compound & symmetry & lab value & functional & result \\
\hline
Hf5Tl2Te2 & I4/mmm & - & r²SCAN+rVV10 & rigidity modulus 40 GPa; elastic modulus (E) 101 GPa \\
BaTaO3 & Pm-3m & - & r²SCAN+rVV10 & rigidity modulus 103 GPa; elastic modulus (E) 264 GPa \\
BiCu3Al4O12 & Im-3 & - & r2SCAN & rigidity modulus 144 GPa; elastic modulus (E) 357 GPa \\
La8RuTa7O31N & P1 & - & r2SCAN & rigidity modulus 66 GPa; elastic modulus (E) 170 GPa \\
Ti2SnO6 & P-31m & - & r2SCAN & rigidity modulus 119 GPa; elastic modulus (E) 303 GPa \\
alpha-SnSe & Pnma & shear modulus = 9.7 GPa (ultrasonic pulse echo) & r²SCAN+rVV10 & rigidity modulus 19 GPa \\
pyrite-type GeN2 & Pa-3 & - & r2SCAN & rigidity modulus 250 GPa; elastic modulus (E) 574 GPa \\
Ba3Ag4 & R-3 & - & r²SCAN+rVV10 & rigidity modulus 7 GPa; elastic modulus (E) 20 GPa \\
NaBe2BO4 & I-42m & - & r2SCAN & rigidity modulus 104 GPa; elastic modulus (E) 263 GPa \\
Zr4TlC2 & P63/mmc & - & r2SCAN & rigidity modulus 78 GPa; elastic modulus (E) 194 GPa \\
Be3WN4 & I-42m & - & r²SCAN+rVV10 & rigidity modulus 117 GPa; elastic modulus (E) 292 GPa \\
Y2Mg2Ni & I4/mmm & - & LDA & rigidity modulus 30 GPa; elastic modulus (E) 78 GPa \\
ScGeSe & P4/nmm & - & r2SCAN & rigidity modulus 49 GPa; elastic modulus (E) 122 GPa \\
Bi2Zr2O7 & Fd-3m & - & r2SCAN & rigidity modulus 77 GPa; elastic modulus (E) 199 GPa \\
Hf3TiGe7TcF32 & P1 & - & r²SCAN+rVV10 & rigidity modulus 13 GPa; elastic modulus (E) 33 GPa \\
orthorhombic LuFeO3 & Pnma & - & r²SCAN+U & rigidity modulus 92 GPa; elastic modulus (E) 238 GPa \\
CrTa16Mo7O48 & Cm & - & r²SCAN+U & rigidity modulus 87 GPa; elastic modulus (E) 223 GPa \\
TiW2Au & P42/mmc & - & r2SCAN & rigidity modulus 75 GPa; elastic modulus (E) 204 GPa \\
Ru4GaAl4Ge & Amm2 & - & r2SCAN & rigidity modulus 108 GPa; elastic modulus (E) 275 GPa \\
NaCaTa2N4 & R-3m & - & PBEsol & rigidity modulus 118 GPa; elastic modulus (E) 286 GPa \\
Cu12Cd6Sn5MoTe17Se6Br & P1 & - & r²SCAN+rVV10 & rigidity modulus 19 GPa; elastic modulus (E) 50 GPa \\
Mg26O25 & P4/mmm & - & r2SCAN & rigidity modulus 127 GPa; elastic modulus (E) 299 GPa \\
LiSr7Ir16O48 & P31m & - & r2SCAN & rigidity modulus 37 GPa; elastic modulus (E) 98 GPa \\
Be2AlSbTe2 & Pmmm & - & r²SCAN+rVV10 & rigidity modulus 17 GPa; elastic modulus (E) 45 GPa \\
Li12Mg5Zn4S15 & Imm2 & - & r2SCAN & rigidity modulus 31 GPa; elastic modulus (E) 77 GPa \\
Ti22N29 & C2/m & - & r2SCAN & rigidity modulus 144 GPa; elastic modulus (E) 359 GPa \\
Sc8Ag4Ga3Sn & Pm-3m & - & PBEsol & rigidity modulus 41 GPa; elastic modulus (E) 108 GPa \\
KMo2O5 & P2/m & - & r2SCAN & rigidity modulus 123 GPa; elastic modulus (E) 304 GPa \\
YPd4HgCd & Cmmm & - & LDA & rigidity modulus 58 GPa; elastic modulus (E) 154 GPa \\
BiRe2O6 & C2/c & - & r2SCAN & rigidity modulus 95 GPa; elastic modulus (E) 239 GPa \\
ZrNbNi6 & Cmmm & - & PBEsol & rigidity modulus 90 GPa; elastic modulus (E) 236 GPa \\
RbKPdTeO5 & P21/m & - & r2SCAN & rigidity modulus 33 GPa; elastic modulus (E) 86 GPa \\